formula  case  theory  remark  infrared intensity (per cell, field normal to the surface) [km/mol]
alpha-cristobalite SiO2 (101) surface carrying 4.9 × 10¹⁴ single silanols/cm²  band of the umbrella of CH3 bonded to Si (3 modes per cell) at the reacting site before the step O-SiMe3* + [AlMe2(OiPr)]2 → O-Al2Me3(OiPr)2* + SiMe4 (earlier: SiMe3(NMe2) binds at O-H and loses NMe2 as HNMe2), 1.6 nm² cell  PBEsol  not checked against measurements  20